DFT results

compound	symmetry	system	method	remark	mean atomic volume [Å^3/atom]
C2H4N2S2	#14	at 4 GPa	PET-OMat-S+D3(BJ) (machine-learned potential)	-	9.9
intermetallic Ti2Ag5	#166	at 6 GPa	DFT-PBEsol	-	15.9
iron indium silicide Fe6InSi	#166	no spin	DFT-PBEsol	-	11.5
intermetallic Mn3Pt4Ni4	#71	-1.5% biaxial strain in the (001) plane	DFT-PBEsol	not the ground state	12.5
intermetallic RhIn3	#62	at 4 GPa	DFT (r2SCAN)	-	20.0
cadmium cobalt fluoride CdCoF5	#71	no spin	N12	-	13.2
Cs4Pb4I3Cl9	#6	+1% biaxial strain in the (100) plane	PET-OMat-S (machine-learned potential)	-	39.6
Zn4SiGe3O12	#8	+3% biaxial strain in the (010) plane	DFT (r2SCAN)	-	13.7
C4F4S3	P-1	-	r2SCAN+D3(BJ)	-	15.8
Li4OBr2	#139	+1% biaxial strain in the (110) plane	r2SCAN-L	-	15.1
intermetallic TaPd6Bi	#123	-	rMS-RPBEl	-	16.2
intermetallic ErZrCo2	#225	-1.5% biaxial strain in the (110) plane	MACE-MPA-0 (machine-learned potential)	-	16.9